Mg2HfZr3N6 in P3m1, (10-11) surface by r2SCAN → surface energy per unit area 1.82 J/m2
Mg2SnGeSb4 (2 1 3) surface in I-4 by r2SCAN (remark: may be polar) → surface energy per unit area 0.58 J/m2
CoNi2Si6 (0 5 1) surface in Immm, spin polarization neglected by r2SCAN → surface energy per unit area 1.50 J/m2
Ba6Mg12Bi11Sb in P31m, (11-22) surface by r2SCAN → surface energy per unit area 0.37 J/m2
MgAl3GeN5 (1 3 0) surface in Pmn2_1 by r2SCAN → surface energy per unit area 2.15 J/m2
Na2SbBr5 (1 1 1) surface in C2 by r2SCAN+rVV10 → surface energy per unit area 0.19 J/m2
Na2HfO3 in C2/m, (021) surface by r2SCAN → surface energy per unit area 1.03 J/m2
Co7Ni8Ga (1 1 2) surface in P4/mmm by r2SCAN → surface energy per unit area 2.35 J/m2
Pt4Zn3Ga (8 0 1) surface in Pmmm by r2SCAN+rVV10 → surface energy per unit area 1.60 J/m2
BeSiS3 (0 1 0) surface in C222_1 by r2SCAN+rVV10 → surface energy per unit area 0.47 J/m2
KCaAg8Au2 in Pmmm, (001) surface, another cut by PBEsol → surface energy per unit area 0.73 J/m2
Hf3Co2Cu2Sb4 in P-4m2, (100) surface, no spin by r2SCAN (remark: may be polar) → surface energy per unit area 1.50 J/m2
NiZnAl4 (1 0 1) surface in P4/mmm, spin polarization neglected by r2SCAN → surface energy per unit area 1.22 J/m2
Au2Cd3 (1 0 0) surface in Cmcm by r2SCAN → surface energy per unit area 0.72 J/m2
Y4CoSc3W4O24 (1 1 0) surface in P1 by r2SCAN+rVV10 → surface energy per unit area 1.44 J/m2
Ba4TiTa3O12 (1 0 0) surface in P4/mmm by r2SCAN → surface energy per unit area 1.25 J/m2
Mg4P6N12Te (10-10) surface in P6_3mc by r2SCAN → surface energy per unit area 1.20 J/m2
AuGa2 (1 1 0) surface in Fm-3m by r2SCAN → surface energy per unit area 0.82 J/m2
In3S4 (2 1 0) surface in Cmmm by r2SCAN → surface energy per unit area 0.23 J/m2
Ga5P3Se3 (1 2 1) surface in Pmm2 by r2SCAN+rVV10 → surface energy per unit area 0.90 J/m2
Zr2AlN MAX phase (20-21) surface by r2SCAN → surface energy per unit area 1.73 J/m2
Co7Pt6 in R-3m, (10-11) surface by r2SCAN → surface energy per unit area 1.94 J/m2
ZrPtSn (1 1 0) surface in F-43m by r2SCAN → surface energy per unit area 1.92 J/m2
Na2Li2B2O5 (1 1 2) surface in Cmcm by r2SCAN → surface energy per unit area 0.70 J/m2